DFT results

- Pt3O8 (space group R-3): MACE-MPA-0 (machine-learned potential) frequency of the lowest Γ-point optical mode (negative values denote imaginary frequencies) 137.0 1/cm
- BaMnFeP$_{2}$O$_{8}$ (space group R3): CHGNet 0.3.0 (machine-learned potential) (remark: not the ground state) frequency of the lowest Γ-point optical mode (negative values denote imaginary frequencies) 61.76 1/cm